Calculated properties

bixbyite In2O3 in Ia-3, vacancy–N defect pair (V_{In}–N_{O}), on the In site with 6 O neighbours at a mean 2.19 Å, net spin 1 μB at charge +3 and 0 μB at charge +2 / HISS (remark: it has rearranged away from the named sites; one charge is never the lowest (negative U); the same atoms are lower as another defect; such values missed their lab check) / emission bandwidth at 0 K for electron capture by a center of charge +3: 0.50 eV
Si, Zn–As defect pair (Zn_{Si}–As_{Si}), net spin 1 μB at charge 0 and 0 μB at charge -1 / DFT-HSE06 (remark: such values missed their lab check) / emission bandwidth at 0 K for electron capture by a center of charge 0: 0.15 eV
monoclinic HfO2, vacancy–W defect pair (V_{O}–W_{Hf}), on the O site with 3 Hf neighbours at a mean 2.08 Å, net spin 2 μB at charge -2 and 1 μB at charge -3 / HISS (remark: the spin is unsure; the host also self-traps holes; such values missed their lab check) / PL FWHM (0 K, hole capture, initial charge -3): 0.47 eV
β-Ga2O3 in C2/m, S on O's site, on the O site with 3 Ga neighbours at a mean 1.91 Å, net spin 1 μB at charge +1 and 0 μB at charge 0 / DFT-HSE06 (remark: one charge is never the lowest (negative U); such values missed their lab check) / emission bandwidth at 0 K for electron capture by a center of charge +1: 0.57 eV
zinc-blende GaAs in F-43m, Ga on As's site, net spin 0 μB at charge 0 and 1 μB at charge -1 / HISS (remark: the spin is unsure; such values missed their lab check) / emission bandwidth at 0 K for electron capture by a center of charge 0: 0.24 eV / PL FWHM (0 K, hole capture, initial charge -1): 0.12 eV
alpha-Al2O3 in R-3c, H–Mg defect pair (H_{i}–Mg_{Al}), net spin 1 μB at charge -1 and 0 μB at charge -2, in a metastable form at charge -1 / DD-r2SCAN (remark: one charge is never the lowest (negative U); the pair isn't bound at some charges; such values missed their lab check) / PL FWHM (0 K, hole capture, initial charge -2): 0.93 eV
cubic diamond (C), B–vacancy pair (V_{C}–B_{C}), net spin 1 μB at charge -2 and 0 μB at charge -3 / DD-r2SCAN (remark: the pair isn't bound at some charges; an unsure charge correction; such values missed their lab check) / PL FWHM (0 K, hole capture, initial charge -3): 0.28 eV